With LAK on r2SCAN geometries, we obtain for an O atom (bonded to 1 In and 2 Ga; 3.63 Å from the defect) at two interstitial H from a split H2 (charge 0; as one H on metal and a hydroxyl; the metals nearest to either H are Zn at 1.6 Å, Zn at 1.9 Å, Ga at 2.3 Å, Zn at 2.5 Å and In at 2.7 Å) in amorphous In-Ga-Zn oxide (In:Ga:Zn = 3:1:2) (remark: such values missed their lab check; a learned potential made the glass; includes a lasting rearrangement of the glass) a ¹⁷O QCC (C_Q) of 5.25 MHz.
Calculations on an O atom (bonded to 1 Ga and 3 Zn; 3.48 Å from the defect) at interstitial H (charge -1; as a hydroxyl; nearest metals Zn at 2.5 Å, Zn at 2.5 Å, In at 2.7 Å, Ga at 2.7 Å and Zn at 3.2 Å) in amorphous oxide with a metal composition of In:Ga:Zn = 2:1:3 with LAK on r2SCAN geometries (remark: such values missed their lab check; a learned potential made the glass; it may ionize in a larger cell; metals trap two of the electrons, and in HSE06 such forms are almost never as stable as charge +1) yield a ¹⁷O QCC (C_Q) of -1.73 MHz.
With HSE06 on r2SCAN geometries, we obtain for an O atom (bonded to 3 Ga; 1.62 Å from the defect) at interstitial H (charge +1; as a hydroxyl; nearest metals Ga at 2.4 Å, Ga at 2.4 Å, Ga at 2.6 Å, Ga at 2.7 Å and Ga at 3.4 Å) in a-Ga2O3 (remark: such values missed their lab check; a learned potential made the glass) a ¹⁷O QCC (C_Q) of -4.25 MHz.
With r²SCAN, we obtain for an O atom (bonded to 1 In and 2 Ga; 2.56 Å from the defect) at interstitial H (charge -1; as H on metal; nearest metals Ga at 1.8 Å, In at 2.1 Å, In at 2.3 Å, In at 3.0 Å and Ga at 3.3 Å) in a-InGaO (In:Ga = 1:1) (remark: such values missed their lab check; a learned potential made the glass; usually not the lowest form at this charge) a ¹⁷O QCC (C_Q) of 4.12 MHz and a quadrupolar asymmetry of 0.41.
With LAK on r2SCAN geometries, we obtain for an O atom (bonded to 1 In and 2 Ga; 3.43 Å from the defect) at an O vacancy holding one H (charge -1; as H on metal; the missing O was bonded to 1 In, 1 Ga and 2 Zn; nearest metals Zn at 1.9 Å, Zn at 2.0 Å, Ga at 2.2 Å, In at 2.2 Å and Ga at 3.4 Å) in amorphous oxide with a metal composition of In:Ga:Zn = 1:4:1 (remark: such values missed their lab check; a learned potential made the glass; metals trap two of the electrons, and in HSE06 such forms are almost never as stable as charge +1; includes a lasting rearrangement of the glass) a ¹⁷O QCC (C_Q) of 4.66 MHz.
Calculations on an O atom (bonded to 3 In and 1 Ga; 3.10 Å from the defect) at interstitial H (charge +1; as a hydroxyl; nearest metals Ga at 2.3 Å, In at 2.4 Å, Ga at 2.5 Å, In at 2.7 Å and Ga at 2.8 Å) in a-InGaO (In:Ga = 1:5) with r²SCAN (remark: such values missed their lab check; a learned potential made the glass) yield a ¹⁷O QCC (C_Q) of -2.23 MHz and a quadrupolar asymmetry of 0.48.
Calculations on an O atom (bonded to 1 Ga and 2 Zn; 2.76 Å from the defect) at an O vacancy holding one H (charge -1; as H on metal; the missing O was bonded to 2 In and 1 Ga; nearest metals In at 1.6 Å, Ga at 2.4 Å, In at 2.4 Å, Ga at 2.8 Å and Zn at 3.1 Å) in amorphous oxide with a metal composition of In:Ga:Zn = 2:3:1 with LAK on r2SCAN geometries (remark: such values missed their lab check; a learned potential made the glass; metals trap two of the electrons, and in HSE06 such forms are almost never as stable as charge +1) yield a ¹⁷O QCC (C_Q) of 4.99 MHz.
With r²SCAN, we obtain for an O atom (bonded to 2 In and 2 Zn; to 1 In and 3 Zn without the defect; 3.59 Å from the defect) at interstitial H (charge -1; as a hydroxyl; nearest metals Zn at 2.5 Å, Zn at 2.6 Å, Zn at 2.7 Å, Zn at 2.8 Å and Zn at 2.9 Å) in a-InZnO (In:Zn = 1:2) (remark: such values missed their lab check; a learned potential made the glass; it may ionize in a larger cell; metals trap two of the electrons, and in HSE06 such forms are almost never as stable as charge +1; includes a lasting rearrangement of the glass) a ¹⁷O QCC (C_Q) of 1.41 MHz and a quadrupolar asymmetry of 0.21.